## oxygen vacancy near the interface of silicon (001) with HfO2, 2.6 Å inside the a-HfO2 layer, measured from interface 2 at the lower Si (001) face, site with 3 Hf neighbours
HSE06 results
remark: one site in one model
total spin moment in charge state +1: 1 μB
nearest Hf–Hf spacing across the vacancy for q = +1: 3.20 Å
largest local magnetic moment by Hirshfeld analysis, on Hf, charge state +1: 0.36 μB

## clean Pt(111) surface, MoCl5 adsorbed on a full inhibitor layer of 3-hexyne (bound by hexyne → C6H9* + ½ H2; 3.0 per nm²), supercell area of 1.67 nm²
optB88-vdW//r²SCAN+rVV10 results
remark: not checked against measurements; the adsorbed precursor is ionized, so this holds only at about one per cell
non-dissociative adsorption energy (negative if bound): -1.66 eV

## O2 molecule at an interstitial site in amorphous InGaZnO with an In:Ga:Zn ratio of 3:2:1, void-edge site that at charge 0 holds triplet O2 bound end-on to In, O–In = 2.50 Å, distal O not bonded to a metal
HISS results
remark: a learned potential made the glass; not checked against measurements, and a related check on crystals missed; one site in one model
(0/−2) thermodynamic transition level below the conduction band edge: 1.25 eV
(0/−1) thermodynamic transition level below the conduction band edge: 1.59 eV
(−1/−2) thermodynamic transition level below the conduction band edge: 0.91 eV

## one NH3 molecule on free-standing pristine hexagonal bilayer SiO2
HSE06-D3(BJ) on r²SCAN+rVV10 geometries results
remark: r2SCAN+rVV10 missed its lab check on the few such cases measured
energy of the physisorbed state relative to the separated adsorbate and surface: -0.140 eV
energy of the local minimum inside the opening referenced to the gas-phase species: -0.026 eV